Simulation summary

Calculations on amorphous indium gallium zinc oxide (In:Ga:Zn = 2:1:3 in atomic ratio) with interstitial oxygen (at a site where it rests at charge 0 as a peroxide ion, with O bonded to Ga at 1.91 Å, In at 2.38 Å, and O bonded to Zn at 2.01 Å, Zn at 2.02 Å, Zn at 2.15 Å) with r²SCAN (remark: a learned potential made the glass; not checked against measurements, and a related check on crystals missed; a single hole may be bound too weakly; one site in one model; includes a lasting rearrangement of the glass) yield an effective correlation energy U of -0.19 eV. Calculations on an O atom (of a hydroxyl; neighbours Zn at 2.08 Å (which has 4 O), Ga at 2.13 Å (5 O), In at 2.18 Å (5 O); H at 0.974 Å; 0.97 Å from the defect) at interstitial H (charge +1; as a hydroxyl; nearest metals Zn at 2.5 Å, Ga at 2.5 Å, In at 2.6 Å, In at 3.4 Å and In at 3.4 Å) in amorphous InGaZnO₄ (a-InGaZnO₄) (1 eV broadening, energy scale calibrated to ZnO's measured peak) with r²SCAN with a full core hole (remark: not checked against measurements; a learned potential made the glass) yield a peak cross-section of the O K-edge absorption (1st of 2 peaks) of 1.59 Mb and a peak cross-section of the O K-edge absorption (2nd of 2 peaks) of 0.98 Mb. With HSE06 on r²SCAN geometries, we obtain for a Zn atom (neighbours O at 1.92, 1.97, 1.97 and 2.22 Å; nearest metal Zn at 2.59 Å; 3.13 Å from the defect) at interstitial H (charge +1; as a hydroxyl; nearest metals Zn at 2.5 Å, Zn at 2.5 Å, In at 2.7 Å, In at 2.9 Å and Zn at 3.1 Å) in a-In-Zn-O (cation ratio In:Zn = 1:2) (remark: such values missed their lab check; a learned potential made the glass; includes a lasting rearrangement of the glass) a quadrupole coupling C_Q of ⁶⁷Zn of 26.5 MHz and a field-gradient asymmetry η of 0.81. Calculations on the SiCl₄ adsorption complex on clean Ti(0001) (coverage 0.84 per nm², reacted: split into Si (on Ti) and 4 × Cl (on Ti), 4 Si-Cl bonds opened) with rev-vdW-DF2 (remark: the same calculation in r2SCAN+rVV10 missed its lab check; the program warned about an electronic state; other products may be lower) yield a reactive adsorption energy from the gas (negative if exothermic) of -9.05 eV. Calculations on the gas-phase reaction BF3 + NH3 → BF2(NH2) + HF with r²SCAN-D4//PBE0-D3(BJ) (remark: not checked against measurements) yield a reaction enthalpy at 298 K of 24.8 kJ/mol. Calculations on W on Al's site in zinc-blende AlAs (F-43m) (charge +1, 2 unpaired electrons, no free-carrier scattering, 1e20 defects/cm³) with PBEsol (partly with r²SCAN force constants) + T-matrix and Boltzmann transport (remark: the same calculation in r2SCAN missed its lab check on dopants that give free carriers; leaves out scattering by the defect's spin or reorientation) yield a lattice thermal conductivity at 300 K (with only the defect's mass change) of 27.4 W/(m K). Calculations on the gas-phase reaction Ir(thd)(cod) + NH3 → Ir(NH2)(cod) + Hthd (cod: 1,5-cyclooctadiene, thd: 2,2,6,6-tetramethyl-3,5-heptanedionato) with r²SCAN-D4//PBE0-D3(BJ) (remark: not checked against measurements; a species has a lower, rearranged form) yield a reaction enthalpy at 298 K of 177.8 kJ/mol. Calculations on oxygen-deficient, yttrium-doped HfO₂ in the polar Pca21 structure (compensating vacancies on 3.12% of O sites, dopants on 12.5% of cation sites and filling adjacent cation layers one by one along the c axis) (stress-free, Hf28Y4O62 cell, single domain, axis 1 the long one and 3 along the polarization as counted from fluorite) with r²SCAN (remark: not checked against measurements; a more distorted form of the stress-free polar phase is lower) yield a piezoelectric constant e33 of -1.00 C/m², a piezoelectric constant e31 of -1.28 C/m², a piezoelectric constant e32 of -1.06 C/m², a piezoelectric constant e15 of -0.09 C/m² and a piezoelectric constant e24 of 0.55 C/m².